Computed values

cubic Au3 Sn1 (Fm-3m, cubic); DFT-r2SCAN; density 15.25 g/cm3; average nearest-neighbor distance 2.928 Å; a-axis length 6.761 Å; average of the 8 shortest interatomic distances from the Sn site 2.928 Å
rhombohedral Ge2 Hf1 Si1 (R3m, rhombohedral); PET-MAD-S 1.6 (machine-learned potential); V/N 24.8 Å3/atom